DFT results

We ran r2SCAN with HSE06 band edges on a F vacancy in cubic perovskite CaCsF3 in Pm-3m and found that its (+/0) CTL above the VBM is 6.79 eV, its (+/0) CTL below the CBM is 2.45 eV, its (0/−) CTL above the VBM is 8.67 eV and its (0/−) CTL below the CBM is 0.57 eV.

We ran r2SCAN with HSE06 band edges on a Sr-for-Ag substitution in AgLaOTe in P4/nmm (remark: further charges may be stable) and found that its (+/−) CTL above the VBM is 1.75 eV, its (+/−) CTL below the CBM is 0.65 eV, its (−/3−) CTL above the VBM is 2.08 eV and its (−/3−) CTL below the CBM is 0.31 eV.

We ran DD-RSH-CAM on a Li-for-Ca substitution in CaP2Sr2 in Ibam and found that its (+/−) CTL above the VBM is 0.71 eV and its (+/−) CTL below the CBM is 1.53 eV.

We ran r2SCAN with HSE06 band edges on a Ce-for-Bi substitution in tetragonal scheelite BiO4V and found that its (+/0) CTL above the VBM is 1.87 eV and its (+/0) CTL below the CBM is 1.42 eV.

We ran DFT-HSE06 on the vacancy–Si complex (V_O–Si_Sc) in C-type O3Sc2 and found that its (3+/2+) CTL above the VBM is 3.71 eV, its (3+/2+) CTL below the CBM is 1.99 eV, its (2+/+) CTL above the VBM is 4.11 eV, its (2+/+) CTL below the CBM is 1.59 eV, its (+/−) CTL above the VBM is 4.76 eV and its (+/−) CTL below the CBM is 0.94 eV.

We ran r2SCAN+rVV10 with HSE06 band edges on a Sb-for-Sn substitution in AsCd2P3Sn2 in C2 and found that its (+/0) CTL above the VBM is 0.96 eV and its (+/0) CTL below the CBM is 0.01 eV.

We ran DFT-HSE06 on an In vacancy in ClInS4Sb2 in C2/m (remark: further charges may be stable) and found that its (3+/2+) CTL above the VBM is 0.48 eV, its (3+/2+) CTL below the CBM is 1.72 eV, its (2+/+) CTL above the VBM is 0.70 eV, its (2+/+) CTL below the CBM is 1.50 eV, its (+/3−) CTL above the VBM is 1.15 eV and its (+/3−) CTL below the CBM is 1.05 eV.

When a Ga vacancy in Ga3N4Sc in Cm (at (0.5, 0, 0.49), Wyckoff 2a) is calculated with DFT-HSE06 (remark: further charges may be stable), the (−/2−) CTL above the VBM is 1.73 eV, the (−/2−) CTL below the CBM is 1.66 eV, the (2−/3−) CTL above the VBM is 2.11 eV and the (2−/3−) CTL below the CBM is 1.28 eV.